Simulation summary

Within PBEsol on HSE06 geometries, Y_Hf–Si_Hf in ferroelectric orthorhombic hafnium oxide (charge 0, spin 1/2, about C1 symmetry, nucleus: Y with 8 O at 2.21 to 2.81 Å, part of the defect, 4.44 Å from the atom with the most spin) (remark: a lower, rearranged state exists; the electron may be partly the host's own) is found to have an integrated spin magnetization in the atom's Voronoi volume of 0.000 electrons.
Within PBEsol on HSE06 geometries, a Ru_i center in 4H-silicon carbide (4H polytype, charge +1, spin 1/2, about Cs symmetry, nucleus: Si with 4 C at 1.86 to 1.93 Å and 1 Ru at 2.63 Å, 2.63 Å from the atom with the most spin) is found to have an integrated spin magnetization in the atom's Voronoi volume of 0.010 electrons.
Within HSE, vanadium (V, which isn't a vacancy) on Zr's site in monoclinic ZrO2 in P21/c (charge -1, spin 1, about C1 symmetry, nucleus: V with 7 O at 2.02 to 2.33 Å, part of the defect and with the most spin) is found to have an integrated spin magnetization in the atom's Voronoi volume of 1.893 electrons, a spin-up minus spin-down s occupation in the atom's PAW sphere of 0.010 electrons, a p contribution to the site's PAW-sphere spin magnetisation of 0.013 electrons and a d-projected spin magnetization within the atom's PAW sphere of 1.838 electrons.